## trigonal Sr₃Al₃Ge₂SbO₁₄ (space group P321)
DFT-r2SCAN results
Sb 5s orbital occupancy per atom: 0.7
DOS-weighted average of E − E_VBM over occupied Sb 5s states: -7.45 eV
Sb 5p orbital occupancy per atom: 1.1
DOS-weighted average of E − E_VBM over occupied Sb 5p states: -4.18 eV
O 2p orbital occupancy per atom: 5.2
DOS-weighted average of E − E_VBM over occupied O 2p states: -1.98 eV

## YCu2 (space group Imma)
DFT-r2SCAN results
Y 4d orbital occupancy per atom: 2.3
mean energy of the filled yttrium 4d states measured from the Fermi level: -2.35 eV
Cu 3d orbital occupancy per atom: 9.7
mean energy of the filled copper 3d states measured from the Fermi level: -3.23 eV

## monoclinic Re₄Si₇ (space group Cm)
r2SCAN shifted to the HSE06 gap results
refractive index in the long-wavelength limit: 4.17
high-frequency dielectric constant: 17.4
index of refraction at 589 nm: 4.73
double refraction at long wavelengths: 0.386
birefringence Δn at 589 nm: 1.437
direct absorption onset at α = 1 μm⁻¹: 0.99 eV

## monoclinic C₄H₇LiO₆ (space group P2₁/c)
r2SCAN+rVV10 results
bulk modulus divided by modulus of rigidity: 2.07
speed of longitudinal sound waves: 4.54 km/s
transverse elastic wave velocity v_t: 2.46 km/s
average sound speed v_avg: 2.75 km/s
θ_D: 399 K
minimum lattice contribution to the thermal conductivity: 1.3 W m⁻¹ K⁻¹